Computed values

| crystal | symmetry | system | method | remark | theoretical bandgap [eV] | observed |
|---|---|---|---|---|---|---|
| (100) ordered GaP₀.₂As₀.₄Sb₀.₄ surface | I-4m2 | 8.2 Å thick | HSE06 | - | 1.2 | - |
| ZnIn₂S₄ (zinc indium sulfide) | Cm | - | HSE06+D3(BJ) | - | 1.0 | ZnIn2S4 (phase not stated): band gap 2.4 eV |
| TaSn2S3Te2Se | Cm | - | MVS | - | 0.0 | - |
| Sc-Hf-Cu compound Sc₃HfCu₂ | P4/mmm | (110) surface, 9.0 Å thick | vdW-DF | - | 0.0 | - |
| W-Ag-Cu compound WAgCu | - | (100)-oriented film, approximately 11 Å thick, with Ru on the outermost Ag sites | HSE06 | - | 0.0 | - |
| Tl₂Pd₃Se₄ (thallium palladium selenide) | Fmmm | - | HSEsol | - | 0.8 | - |
| (100) ClFeO₂Sr surface | C2/m | 9.5 Å thick | HSE06 | not the ground state | 2.1 | - |
| (100) orthorhombic perovskite O₃RhSm surface | - | 11.4 Å thick | PBEsol | - | 0.0 | - |
| Y5Te | P4/mmm | (110) surface, 13.4 Å film | HISS | - | 0.0 | - |
| BaLa2Pt | R-3m | (11-20) surface, 10.6 Å film | r2SCAN+SOC | - | 0.0 | - |
| Pt-Cu compound PtCu₆ | I4/mmm | (001) surface, 11.4 Å thick | HSE06 | - | 0.0 | - |
| Nb-Cu compound NbCu₂ | P6₃/mmc | (10-10) surface, 12.5 Å thick | HSE06 | - | 0.0 | - |
| (010) Cu₂MgSSe₃Si surface | Cm | 7.9 Å thick | HSE12 | - | 3.0 | - |
| Ag-In compound AgIn₅ | - | (110)-oriented film, approximately 9 Å thick, with Cd on the outermost In sites | vdW-DF2 | - | 0.0 | - |
| Ti5Rh4Pt | P4/mmm | (110) surface, 8.2 Å film | HSE06 | - | 0.0 | - |
| AuAgSn2 | P21/m | (001) surface, 21.1 Å film | vdW-DF | - | 0.0 | - |